{"compound": "Sc3CuAu", "space_group": "P2/m", "method": "DFT (r2SCAN)", "calculated VBM–CBM gap [eV]": 0.00}
{"compound": "Sn2As2Se5", "space_group": "P-3m1", "system": "P-3m1 order with 14% unlike pairs", "method": "rev-vdW-DF2", "E_f [eV atom⁻¹]": -0.24}
{"compound": "Ni5SnS2", "space_group": "I4/mmm", "method": "PBEsol+DMFT", "largest long-lived d-shell local moment in the paramagnetic state [μ_B]": 0.107, "largest instantaneous d-electron local moment [μ_B]": 1.030, "quasiparticle mass enhancement 1/Z": 1.436}
{"compound": "MgCrF6", "space_group": "R-3", "method": "hybrid DFT (HSE06)", "remark": "doubtful", "calculated VBM–CBM gap [eV]": 3.04}